Calculated properties

TbMnSi (P4/nmm) by r²SCAN+DMFT at 600 K with a fixed double counting, paramagnetic, from the conductivity under 0.5 eV => plasma energy ħω_p from σ_1(ω) below 0.5 eV in dynamical mean-field theory 3.35 eV
Fe2CrAl (Fm-3m) by r²SCAN+DMFT at 600 K with a fixed double counting, paramagnetic, from the conductivity under 0.5 eV => plasma energy ħω_p from σ_1(ω) below 0.5 eV in dynamical mean-field theory 2.87 eV
Ti4ON3 (Pm-3m, cubic) by r²SCAN+DMFT at 600 K with no U on the anions, paramagnetic, from the conductivity under 0.5 eV => plasma energy ħω_p from σ_1(ω) below 0.5 eV in dynamical mean-field theory 7.19 eV
MgMnGe (P4/nmm, tetragonal) by r²SCAN+DMFT at 600 K with a fixed double counting, paramagnetic, from the conductivity under 0.5 eV => plasma energy ħω_p from σ_1(ω) below 0.5 eV in dynamical mean-field theory 2.73 eV
Sm2Cr2Fe15 (R-3m, rhombohedral) by r²SCAN+DMFT at 600 K with a fixed double counting, paramagnetic, from the conductivity under 0.5 eV => plasma energy ħω_p from σ_1(ω) below 0.5 eV in dynamical mean-field theory 4.75 eV
Sc4Co3Ru (P4/mmm, tetragonal) by r²SCAN+DMFT at 600 K with a fixed double counting, paramagnetic, from the conductivity under 0.5 eV => plasma energy ħω_p from σ_1(ω) below 0.5 eV in dynamical mean-field theory 4.76 eV
Mn6Fe7 (R-3m, rhombohedral) by r²SCAN+DMFT at 600 K with a fixed double counting, paramagnetic, from the conductivity under 0.5 eV => plasma energy ħω_p from σ_1(ω) below 0.5 eV in dynamical mean-field theory 4.49 eV
VCo (Pm-3m, cubic), double counting: fixed, kelvin: 600, wavelength: 248 by r²SCAN+DMFT at 600 K with a fixed double counting, paramagnetic, from the conductivity under 0.5 eV => plasma energy ħω_p from σ_1(ω) below 0.5 eV in dynamical mean-field theory 5.51 eV
ordered Hf0.5Ti0.5N (P4/mmm, tetragonal) by r²SCAN+DMFT at 600 K with no U on the anions, paramagnetic, from the conductivity under 0.5 eV => plasma energy ħω_p from σ_1(ω) below 0.5 eV in dynamical mean-field theory 7.31 eV
Ruddlesden-Popper Sr2CoO4 by PBEsol+DMFT at 600 K with no U on the anions, paramagnetic, from the conductivity under 0.5 eV => plasma energy ħω_p from σ_1(ω) below 0.5 eV in dynamical mean-field theory 2.50 eV
Ti2AlN MAX phase, double counting: following, bands: r2scan, kelvin: 600, wavelength: 5000 by r²SCAN+DMFT at 600 K with no U on the anions, paramagnetic, from the conductivity under 0.5 eV => plasma energy ħω_p from σ_1(ω) below 0.5 eV in dynamical mean-field theory 4.09 eV
α-MnAs (P63/mmc, hexagonal), j: 1.2, double counting: fixed, bands: r2scan, kelvin: 600, wavelength: 5000 by r²SCAN+DMFT at 600 K with J = 1.2 eV, no U on the anions and a fixed double counting, paramagnetic, from the conductivity under 0.5 eV => plasma energy ħω_p from σ_1(ω) below 0.5 eV in dynamical mean-field theory 3.81 eV